Task: estimate the DFT (PBEsol) result for AgNO3 [R-3c].
Answer: ΔH_f 1.23 eV/atom
In experiments on AgNO3 (orthorhombic, Pbca), the formation enthalpy is -0.2581 eV/atom (298 K).

Q: What does WC give for a sheet of Tl2S?
A: The calculated energy gap is 1.25 eV.